Calculated properties

V_O in a monoclinic-HfO2(010) stack between TiN(001) electrodes (site in the monoclinic-phase HfO2 film with 3 Hf bonds, 6.5 Å from the electrode's outermost plane at interface 1, 9.4×10¹³ cm⁻²) was studied in HSE06 (remark: one site in one model; not checked against measurements), where its E_f(E_F,electrode) relative to molecular O2 equals 6.30 eV, its scavenging energy to move this site's O into the electrode (negative if favourable), on an inner site of the electrode's N, which is pushed towards the interface or into it equals 6.67 eV, its ΔE_scav for O from this site into a N vacancy already present in the electrode (< 0 favourable) equals 2.29 eV and its segregation energy of this site's O to the nearer interface (negative = segregation favored) equals 0.44 eV.